- bare ruthenium(0001), reaction Ru(tmm)(CO)3 → C7H5O3Ru* + H* (by C-H scission; Ru(tmm)(CO)3 = tricarbonyl(trimethylenemethane)ruthenium), in-plane cell area 1.01 nm², pressure of the gas 10 Pa: transition-state theory on r²SCAN+rVV10 (remark: this method missed its lab check on sticking probabilities; the adsorbed molecule has a nearly broken bond; with estimated vibrations) Arrhenius activation energy at 250 °C, relative to the adsorbed state 0.63 eV, log10 A (s⁻¹), reaction from the adsorbed state, 250 °C 13.8, log10 of the rate constant from the adsorbed state in s⁻¹ at 250 °C 7.7
- single Al vacancy on Al3Hf(101) (D0_22 phase, Al termination), most stable bulk-truncated termination: r²SCAN + transition-state theory with r²SCAN vibrations (remark: this method missed its lab check on pure metals' adatoms) log10 of the defect diffusivity along [010] in cm²/s at 300 °C -6.6, decimal logarithm of the thickness-weighted surface mass diffusivity δD in cm³/s at 100 °C, [010] direction, in the stoichiometric crystal -19.3, decimal logarithm of the thickness-weighted surface mass diffusivity δD in cm³/s at 300 °C, [010] direction, in the stoichiometric crystal -15.9, decimal logarithm of the thickness-weighted surface mass diffusivity δD in cm³/s at 400 °C, [010] direction, in the stoichiometric crystal -14.9
- glassy InGaZnO4, H atom (neighbours Ga at 1.61 Å (which has 3 O), Zn at 1.75 Å (3 O); nearest O at 2.53 and 2.66 Å) at interstitial H (charge -1; as H on metal; nearest metals Ga at 1.6 Å, Zn at 1.7 Å, In at 2.9 Å, Zn at 3.0 Å and Zn at 3.5 Å): LAK on r²SCAN geometries (remark: such values missed their lab check, which had only other elements; a learned potential made the glass; usually not the lowest form at this charge; includes a lasting rearrangement of the glass) electric quadrupole coupling constant C_Q of the ²H nucleus 0.058 MHz, quadrupole asymmetry parameter η 0.60
- A-type La2O3, Si–vacancy complex (Si_{La}–Va_{O}), most stable geometry for each charge state: DD-r²SCAN (remark: the supercell may bias an open shell's anisotropy; not checked against measurements) lowest principal value of the force dipole tensor at defect charge q = +2, Fermi level at the top of the valence band (positive when it dilates the crystal) -12.2 eV, intermediate principal component of the defect elastic dipole in charge state +2, Fermi energy at the valence-band maximum, positive for a defect that expands the host -7.8 eV, largest principal elastic dipole component, q = +2, Fermi level referenced to and set at the VBM (positive sign for lattice dilation) 5.3 eV
- zinc-blende InAs [F-43m], Si on In's site, charge +1, no free-carrier scattering, 1e20 defects/cm³: r²SCAN + T-matrix and Boltzmann transport (remark: this method missed its lab check on dopants that give free carriers; the defect's scattering is probably a little low; the host's gap nearly or wholly closes in this functional) avg. phonon-defect scattering rate (ΔIFC only, f = 0.5 THz) 0.028 ns⁻¹, avg. phonon-defect scattering rate (ΔIFC only, f = 1 THz) 1.0 ns⁻¹, avg. phonon-defect scattering rate (ΔIFC only, f = 1.5 THz) 18 ns⁻¹, avg. phonon-defect scattering rate (ΔIFC only, f = 2 THz) 53 ns⁻¹
- amorphous SiO2 with 4.1 OH per nm², reaction [C4H7O2]* + Mo(CO)6 → [C4H7O2]Mo(CO)5* + CO at a full inhibitor layer of butanoic acid (bound by nPrCOOH + OH* → C4H7O2* + H2O; 3.4 per nm²), 1.45 nm² cell: optB88-vdW//r²SCAN+rVV10 (remark: not checked against measurements; one patch of a glass that a learned potential made; the separated products may be too high; the slab has a lower form) ΔEr for non-interacting reactants going to non-interacting products 0.09 eV
- Si(001)-(2×1)-H surface, neutral S atom on Si's site, surface cell area 2.36 nm²: r²SCAN+rVV10 (remark: the dopant has lost some of that site's bonds) average S–host bond length for S in the second atomic layer 2.31 Å
- unsupported 6-cation-layer HfO2 (001) slab cleaved from the centrosymmetric orthorhombic Pbcn phase, Miller indices referred to a 4.9 × 5.7 × 5.2 Å cell, clean surface: one-shot HSE06 on r²SCAN+rVV10 orbitals and geometries (remark: not checked against measurements; the k-mesh can miss a band edge) energy from the valence band maximum to the vacuum level (average of both surfaces) 7.61 eV, EA (average of both surfaces) 2.38 eV, theoretical energy band gap (counting any surface states) 5.23 eV
- reaction Rh(EtCp)(chd)(g) + 57/2 N2O(g) → Rh(s) + 13 CO2(g) + 6 H2(g) + 57/2 N2(g) + 5/2 H2O(g), chd: 1,3-cyclohexadiene: optB88-vdW//rev-vdW-DF2 (remark: this method missed its lab check, putting depositions too far uphill) reaction energy (electronic) -67.68 eV, ΔG_rxn (200 °C, each gas at 1 bar) -84.07 eV, ΔG_rxn (300 °C, each gas at 1 bar) -86.99 eV, ΔG_rxn (400 °C, each gas at 1 bar) -89.99 eV
- hafnon (HfO4Si), substitutional P impurity at the Si site (P_{Si}), charge 0, spin 1/2, about C2 symmetry, nucleus: O with 1 P at 1.68 Å and 2 Hf at 2.12 to 2.17 Å, 1.68 Å from the atom with the most spin, mean of 2 alike: HSE06 (remark: this charge is never the stable one) ¹⁷O A-tensor eigenvalue of smallest magnitude -121 MHz, ¹⁷O principal hyperfine coupling constant (middle by magnitude) -123 MHz, ¹⁷O A-tensor eigenvalue of largest magnitude -204 MHz, core correction A1c to the ¹⁷O Fermi-contact hyperfine coupling 20.5 MHz
- the gas-phase reaction [GaCl2(SMe)]2 → 2 GaCl2(SMe): CCSD(T)//PBE0-D3(BJ) (remark: not checked against measurements) dissociation enthalpy ΔH at 298 K 158.4 kJ mol⁻¹
- Be2Zr [P6/mmm], relaxed using the r2SCAN functional: HSE06 + Boltzmann transport with a constant mean free path (remark: the same calculation in r2SCAN missed its lab check; the lattice has imaginary phonons at 295 K in one or more functionals) Hall carrier concentration nH at 295 K (from the magnitude of the mean RH) 4.16 ×10²² cm⁻³, Hall mobility at 295 K divided by the mean free path in nm 1.53 cm2/V·s